Calculated properties

Task: estimate the MACE-MPA-0 (machine-learned potential) result for Be₂Ge₂PSbAs₂ (P1).
Answer: formation energy per atom -0.11 eV atom⁻¹

Q: What does BEEF-vdW give for SrAu₄CuGa₂ (R3̄m) (remark: doubtful: it includes the strain energy of another functional's geometry)?
A: The formation energy per atom is -0.30 eV atom⁻¹.